When Na$_3$ReO$_4$ (I-42m, no. 121) is calculated with DFT-LDA, the Debye temperature from elastic constants is 300.0 K.
When LuTaN$_2$ (P6$_3$/mmc, no. 194) is calculated with TM, the V/N is 11.5 A^3/atom.
When NbW (Fd-3m, no. 227) is calculated with HSE06 hybrid DFT, the DOS within ~0.2 eV of E$_F$ is 0.637 states/eV per atom and the average Fermi velocity is 7.617 10⁵ m/s.
When Ta$_3$NbS$_8$ (R-3m, no. 166) is calculated with HSE06+D3(BJ), the frequency of the lowest Γ-point optical mode (negative values denote imaginary frequencies) is 93.04 cm^-1.
When Ca$_2$FeO$_2$F$_2$ (I4/mmm, no. 139) is calculated with HSE06 hybrid DFT, the K$_0$ is 106 GPa.
When TaW$_2$MoP$_4$ (Amm2, no. 38) is calculated with HSE06 hybrid DFT, the DOS within ~0.2 eV of E$_F$ is 0.268 states/eV per atom.
We ran DFT-LDA on 2H-ScCuO2 (P63/mmc) (+2% uniaxial strain along [0001]) and found that its average electronic part of the relative permittivity is 6.052, its directionally averaged long-wavelength refractive index is 2.460 and its Δn (n$_e$ − n$_o$) is -0.134.
We ran HSE06+D3(BJ) on GaSeF (C2/m, no. 12) and found that its formation enthalpy is -1.51 eV atom⁻¹.
When Cd$_4$SSe$_3$ (R3m, no. 160) (+2% biaxial strain in the (0001) plane) is calculated with DFT (PBEsol), the strain energy per atom is 5.922 meV per atom and the direction-averaged in-plane stress σ$_{ip}$ (positive for tension) is 1.724 GPa.
When TiMoWAl (P4mm, no. 99) is calculated with BEEF-vdW, the theoretical E$_{gap}$ is 0.00 eV.
We ran PET-MAD-S 1.6 (machine-learned potential) on Au$_4$Te$_2$SeS (Cm, no. 8) and found that its modulus of rigidity (Hill average) is 7.32 GPa, its VRH-averaged elastic modulus E is 20.24 GPa, its maximum phonon frequency at Γ (simulation cell) is 237.6 cm^-1, its mixing energy relative to Au$_2$TeS and Au$_2$TeSe in the Cmc21 structure is 2.185 meV per atom, its Poisson's ratio ν$_H$ in the Hill approximation is 0.382 and its polycrystalline longitudinal sound velocity is 2.036 km/s.
We ran r2SCAN+D3(BJ)-ATM on Sn3Si5GeC3 (Cm) (+1.5% biaxial strain in the (001) plane) and found that its theoretical E$_{gap}$ is 0.00 eV.